Within transition-state theory on r2SCAN+rVV10, the reaction [C4H10O3P]H* + HfI4 → [C4H10O3P]HfI3* + HI at a full inhibitor layer of butylphosphonic acid (bound by BuPO3H2 → PC4H10O3* + ½ H2; 5.4 per nm²) on clean W(110) surface (surface cell area 1.48 nm², p = 10 Pa) (remark: not checked against measurements; from a constrained structure, not a true saddle; the final products' energy is unknown; with estimated vibrations) is found to have a lg(r_net / s⁻¹) per site, competing pathways excluded, T = 150 °C of -47.2, a lg(r_net / s⁻¹) per site, competing pathways excluded, T = 250 °C of -38.6 and a lg(r_net / s⁻¹) per site, competing pathways excluded, T = 350 °C of -32.7.
Within transition-state theory on rev-vdW-DF2//r2SCAN+rVV10, the reaction triazole → C2H2N3* + H* (by N-H scission, opening one of the surface's Si-O bonds; triazole = 1,2,4-triazole) on amorphous SiO2 with a methylated surface, used as a model of SiOCH, having 2.8 Si-CH3 and 1.4 OH per square nanometer (surface cell area 1.45 nm², p = 10 Pa) (remark: this method missed its lab check on sticking probabilities; one patch of a glass that a learned potential made; the product can fall back, so it assumes a further step that takes 1 s; the slab may have a lower form; with estimated vibrations) is found to have a lg(r_net / s⁻¹) per site, competing pathways excluded, T = 150 °C of -19.9, a lg(r_net / s⁻¹) per site, competing pathways excluded, T = 250 °C of -18.8, a lg(r_net / s⁻¹) per site, competing pathways excluded, T = 350 °C of -18.1 and a lg(r_net / s⁻¹) per site, competing pathways excluded, T = 450 °C of -17.5.
The reaction Mo(CO)6 → Mo(CO)5* + CO on amorphous Si3N4 with 4.3 F and 4.3 NH per nm² (1.16 nm² cell, gas at 10 Pa) was studied in transition-state theory on HSE06-D3(BJ)//r2SCAN+rVV10 (remark: r2SCAN+rVV10 missed its lab check on sticking probabilities; its edge-sharing tetrahedra may be unusually reactive; one patch of a glass that a learned potential made; the slab has a lower form), where its lg(r_net / s⁻¹) per site, competing pathways excluded, T = 150 °C equals -7.9, its lg(r_net / s⁻¹) per site, competing pathways excluded, T = 250 °C equals -6.4, its lg(r_net / s⁻¹) per site, competing pathways excluded, T = 350 °C equals -5.3 and its lg(r_net / s⁻¹) per site, competing pathways excluded, T = 450 °C equals -4.5.
Within transition-state theory on r2SCAN+rVV10, the reaction O-[C3H9Si]* + AlMe2(OiPr) → O-AlMe(OiPr)* + [C3H9Si]Me (AlMe2(OiPr) = isopropoxodimethylaluminium) at a full inhibitor layer of (dimethylamino)trimethylsilane (bound by SiMe3(NMe2) + H* → SiC3H9* + C2H7N; 2.7 per nm²) on a-Al2O3 (7.2 OH/nm²) (surface cell area 1.11 nm², p = 10 Pa) (remark: not checked against measurements; one patch of a glass that a learned potential made; the slab has a lower form; with estimated vibrations) is found to have a lg(r_net / s⁻¹) per site, competing pathways excluded, T = 150 °C of -8.7, a lg(r_net / s⁻¹) per site, competing pathways excluded, T = 250 °C of -8.2 and a lg(r_net / s⁻¹) per site, competing pathways excluded, T = 350 °C of -7.8.
The reaction H2 → H* + H* (on the surface's metal atoms) on (110) face of molybdenum with a half monolayer of atomic oxygen adsorbed in threefold hollow positions (2×1 periodicity) (surface cell area 1.12 nm², p = 10 Pa) was studied in transition-state theory on r2SCAN+rVV10 (remark: this method missed its lab check on barriers; assumes that the H is carried off), where its lg(r_net / s⁻¹) per site, competing pathways excluded, T = 150 °C equals 4.0, its lg(r_net / s⁻¹) per site, competing pathways excluded, T = 250 °C equals 3.7, its lg(r_net / s⁻¹) per site, competing pathways excluded, T = 350 °C equals 3.6 and its lg(r_net / s⁻¹) per site, competing pathways excluded, T = 450 °C equals 3.5.
Within transition-state theory on optB88-vdW//r2SCAN+rVV10, the reaction Ru(tmm)(CO)3 → Ru(tmm)(CO)2* + CO* (Ru(tmm)(CO)3 = tricarbonyl(trimethylenemethane)ruthenium) at a full inhibitor layer of aniline (bound by aniline → C6H6N* + ½ H2; 1.9 per nm²), less one molecule per cell, on clean Ru(0001) surface (surface cell area 1.57 nm², p = 10 Pa) (remark: not checked against measurements; the product can fall back, so it assumes a further step that takes 1 s; with estimated vibrations) is found to have a lg(r_net / s⁻¹) per site, competing pathways excluded, T = 150 °C of 2.4, a lg(r_net / s⁻¹) per site, competing pathways excluded, T = 250 °C of 1.9 and a lg(r_net / s⁻¹) per site, competing pathways excluded, T = 350 °C of 1.6.
The reaction [C4H10N]* + Hf(NMe2)4 → NMe2* + [C4H10N]Hf(NMe2)3 (Hf(NMe2)4 = tetrakis(dimethylamido)hafnium) at a full inhibitor layer of butylamine (bound by BuNH2 → C4H10N* + ½ H2; 6.1 per nm²) on bare Cu(111) (1.48 nm² cell, gas at 10 Pa) was studied in transition-state theory on optB88-vdW//r2SCAN+rVV10 (remark: not checked against measurements; a surface atom is drawn up, over an unknown barrier; an inhibitor lifts off the surface, over an unknown barrier; from a constrained structure, not a true saddle; includes a rearrangement of the surface; the final products' energy is unknown; the top may be a constrained point on the way into the layer; with estimated vibrations), where its lg(r_net / s⁻¹) per site, competing pathways excluded, T = 150 °C equals -33.2, its lg(r_net / s⁻¹) per site, competing pathways excluded, T = 250 °C equals -27.9 and its lg(r_net / s⁻¹) per site, competing pathways excluded, T = 350 °C equals -24.3.
The reaction Mo(PhEt)2 → C16H19Mo* + H* (by C-H scission, on the surface's metal atoms; Mo(PhEt)2 = bis(ethylbenzene)molybdenum) at a full inhibitor layer of butylphosphonic acid (bound by BuPO3H2 → PC4H10O3* + ½ H2; 5.6 per nm²), less one molecule per cell, on clean (100) surface of TiN (surface cell area 1.78 nm², p = 10 Pa) was studied in transition-state theory on r2SCAN+rVV10 (remark: not checked against measurements; from a constrained structure, not a true saddle; its electronic state is in doubt; the final products' energy is unknown; with estimated vibrations), where its lg(r_net / s⁻¹) per site, competing pathways excluded, T = 150 °C equals -32.9, its lg(r_net / s⁻¹) per site, competing pathways excluded, T = 250 °C equals -27.0 and its lg(r_net / s⁻¹) per site, competing pathways excluded, T = 350 °C equals -22.9.